At the r2SCAN meta-GGA level, nitrogen trapped by the hafnium vacancy in HfB2 (P6/mmm, no. 191) (N next to 2 B) shows a lowest of the three local vibrational mode energies of N (host atoms fixed) of 50 meV, a second-lowest of the three local vibrational mode energies of N (host atoms fixed) of 69 meV and a vibrational quantum hν of N in a rigid host (stiffest of three modes) of 79 meV.